First-principles data

| crystal | symmetry | method | remark | result |
|---|---|---|---|---|
| Y4BNS2 | P2/m, no. 10 | HSE06 | doubtful: it includes the strain energy of another functional's geometry | E_form -1.66 eV per atom |
| Mg2Y3Sc | P4/mmm, no. 123 | MACE-MPA-0 (machine-learned potential) | - | volume per atom 28.1 Å3/atom |
| BaAu2SiS3Se | P1, no. 1 | PBEsol | - | volume per atom 24.2 Å3/atom |
| InGa4Sb5 | I-4m2 | HSE06 | - | volume per atom 30.1 Å3/atom |